Computed values

1. polar orthorhombic (Pca21) ZrO2 with Sr on 6.25% of the cation sites and Nb on 12.5% of the cation sites, stress-free, one quasi-random Zr26Nb4Sr2O64 cell, single domain, axis 1 the long one and 3 along the polarization as counted from fluorite: PBEsol (remark: not checked against measurements) piezoelectric tensor element e33 -1.30 C/m2, piezoelectric tensor element e31 -2.10 C/m2, piezoelectric tensor element e32 -2.19 C/m2, piezoelectric tensor element e15 -0.15 C/m2, piezoelectric tensor element e24 1.09 C/m2